Computed values

[a calculation of masses (PBEsol's bands fitted to HSE06's, without spin-orbit coupling)] ScInF6 (space group R-3), carriers: electrons: electron mass in HSE06, in the lightest direction = 0.67 mₑ, electron mass in HSE06, in the heaviest direction = 0.71 mₑ, density-of-states mass of the electrons in HSE06 = 0.68 mₑ, assured density-of-states mass of the electrons in HSE06 = 0.68 mₑ, complexity factor of the electrons in HSE06 = 1.0, assured complexity factor of the electrons in HSE06 = 1.0